Formula & Case & Theory & Average Sb-O bond distance [Å] & Shortest intermolecular antimony–oxygen contact distance [Å] & Shortest intermolecular antimony–carbon contact distance [Å] & Shortest intermolecular oxygen–hydrogen contact distance [Å] \\
\hline
solid C9H18N3O6Sb (SMILES CN(C)C(=O)[O][Sb]([O]C(=O)N(C)C)[O]C(=O)N(C)C) & crystal of discrete molecules packed in P21/c, 4 f.u. in the primitive cell & rev-vdW-DF2 & 2.102 & 2.63 & 3.37 & 2.36 \\